DFT results

pristine Mo(110), MoO2Cl2 adsorbed on a full inhibitor layer of methanethiol (bound by MeSH → CH3S* + ½ H2; 7.8 per nm²), less one molecule per cell,, surface cell area 1.54 nm² by r²SCAN+rVV10 (remark: the inhibitors move aside, over an unknown barrier) => nearest-neighbour distance from the molecule's Mo to inhibitor S 2.52 angstrom, shortest O–Mo distance between the molecule and the surface (O in the molecule, Mo in the surface) 2.03 angstrom, precursor Mo height above the top non-hydrogen atom of the undisturbed layer -0.8 angstrom, q_Bader of the adsorbed molecule -1.30 e
amorphous Al2O3 with 7.2 OH per 100 Å² of surface, MoCl5 adsorbed on a full inhibitor layer of benzenethiol (bound by PhSH + OH* → C6H5S* + H2O; 2.7 per nm²), surface cell area 1.11 nm² by r²SCAN+rVV10 (remark: one patch of a glass that a learned potential made; the slab has a lower form) => nearest-neighbour distance from the molecule's Mo to inhibitor S 2.45 angstrom, precursor Mo height above the top non-hydrogen atom of the undisturbed layer -2.0 angstrom, q_Bader of the adsorbed molecule -0.52 e